AlCl3F(ads) → AlCl3(ads) + F(ads) on Al-terminated RuAl(100)
functional: harmonic transition-state theory on optB88-vdW//rev-vdW-DF2
remark: the same calculation in rev-vdW-DF2 missed its lab check on barriers
base-10 logarithm of the forward reaction rate constant in s⁻¹ at 200 °C: 6.5
base-10 logarithm of the forward reaction rate constant in s⁻¹ at 300 °C: 7.7
base-10 logarithm of the forward reaction rate constant in s⁻¹ at 400 °C: 8.6
log10 of the reverse rate coefficient in s⁻¹ per surface site at 300 °C, for unit coverages of the reacting species: 9.6